Compound & Space group & System & Method & Remark & Result \\
\hline
3C-silicon carbide & - & Pb-on-Si substitution & r²SCAN with HSE06 band edges & - & only stable charge state 0.00 e \\
hydroxylated monoclinic ZrO₂(1̄11) with 4.5 bridging OH nm⁻² & - & bis(ethylcyclopentadienyl)ruthenium adsorbed on a full inhibitor layer of butanethiol (bound by BuSH + OH* → C4H9S* + H2O; 3.0 per nm²), 1.33 nm² cell, gas at 10 Pa & transition-state theory on HSE06-D3(BJ)//r²SCAN+rVV10 & not checked against measurements; with estimated vibrations & common logarithm of the fraction of sites occupied by the intact molecule at equilibrium at 250 °C, disregarding reactions -6.4 \\
homogeneous gas-phase protolytic reaction between SiHCl₃ and N₂H₄ producing SiCl₃NHNH₂ and H₂ & - & - & transition-state theory with Eckart tunneling on r²SCAN-D4//ωB97X-D3(BJ) & the same calculation in ωB97M-V missed its lab check on rates & common logarithm of the high-pressure limiting rate coefficient in cm³ molecule⁻¹ s⁻¹ at 100 °C -30.0; common logarithm of the high-pressure limiting rate coefficient in cm³ molecule⁻¹ s⁻¹ at 200 °C -26.8; common logarithm of the high-pressure limiting rate coefficient in cm³ molecule⁻¹ s⁻¹ at 300 °C -24.7; common logarithm of the high-pressure limiting rate coefficient in cm³ molecule⁻¹ s⁻¹ at 400 °C -23.1 \\
amorphous oxide with a metal composition of In:Ga:Zn = 2:1:1 & - & In atom (neighbours O at 2.08, 2.11, 2.11, 2.14 and 2.34 Å; nearest metal In at 3.30 Å; 2.76 Å from the defect) at interstitial H (charge +1; as a hydroxyl; nearest metals Ga at 2.4 Å, In at 2.7 Å, In at 2.8 Å, Ga at 2.9 Å and Zn at 3.0 Å) & LAK on r²SCAN geometries & such values missed their lab check, which had only other elements; a learned potential made the glass & C_Q (e²qQ/h) of ¹¹⁵In 203 MHz; EFG tensor asymmetry 0.11 \\
C-type yttria & - & Gd-on-Y substitution, on the 24d site with 6 O neighbours at a mean 2.28 Å & r2SCAN & may be far off, from a poor partition & Bader charge of the Gd atom in charge state 0 2.15 e \\
unsaturated bond on a Si atom bonded to three other Si atoms, close to the interface of HfO₂ on Si(001) & - & 0.6 Å into the Si from interface 1, the upper (001) face of Si against HfO2, total charge +1, reaction: among the atoms of Si-H + H on an anion, a step that breaks Si-H and O-H and forms Si-H and O-H & HSE06 + transition-state theory with a kT/h prefactor & one path at one site in one model; a more direct path may be much lower; the reactants have a lower arrangement; this method missed its lab check & log₁₀ of the forward reaction rate (s⁻¹) including zero-point energy at 125 °C -3.5; log₁₀ of the forward reaction rate (s⁻¹) including zero-point energy at 400 °C 3.4 \\
quartz (silicon dioxide) & P3₂21, no. 154 & Al–F complex (Al_Si–Fᵢ), charge -1, spin 1/2, about C1 symmetry, nucleus: O with 1 Si at 1.70 Å and 1 Al at 1.83 Å, with the most spin & r²SCAN on HSE06 geometries & - & ¹⁷O nuclear quadrupole coupling e²Qq/h -10.4 MHz; spin density integrated over the atom's Voronoi cell 0.698 electrons \\
reaction Ti(CH3)Cl3(g) + 21/2 SiH2Cl2(g) → TiSi2(s) + SiCl3CH3(g) + 6 SiHCl3(g) + 3/2 SiCl2(g) + 15/2 H2(g) & - & - & RPBE//rev-vdW-DF2 & this method missed its lab check, putting depositions too far uphill & reaction energy from total electronic energies 1.28 eV; Gibbs reaction energy at 200 °C, all gases at 1 bar each -0.88 eV; Gibbs reaction energy at 300 °C, all gases at 1 bar each -1.27 eV; Gibbs reaction energy at 400 °C, all gases at 1 bar each -1.67 eV \\